Simulation summary

1. the reaction RhCl(PF3)2* → Rh(PF3)2* + Cl* on Rh(211) precovered with 5.6 Cl per nm², 1.78 nm² cell: rev-vdW-DF2 (remark: the saddle has no imaginary mode on a rigid slab) Rh-Cl distance in the transition state (breaking bond) 3.34 Å, net Bader charge on the adsorbate in the transition state -0.32 e, zero-point correction to the forward barrier 0.00 eV